Simulation summary

| Crystal | Space group | System | Method | Remark | Substitution energy [eV] |
|---|---|---|---|---|---|
| Cu$_2$MgGeTe$_4$ | I$\bar{4}$2m | palladium replacing copper (PdCu), 1/8 substitution | DFT-r2SCAN | - | 0.3 |
| intermetallic TiRhCu$_4$ | F$\bar{4}$3m | niobium replacing titanium (NbTi), 1/4 substitution | AM05 | doubtful: it includes the strain energy of another functional's geometry | 0.2 |
| SnGe$_2$SiSe$_8$ | P2 | antimony replacing selenium (SbSe) (next to 1 Si and 1 Sn), 1/16 substitution | r²SCAN+D3(BJ)-ATM | - | 1.6 |
| cubic InN | - | lithium replacing indium (LiIn), 1/27 substitution | DFT-r2SCAN | - | 2.9 |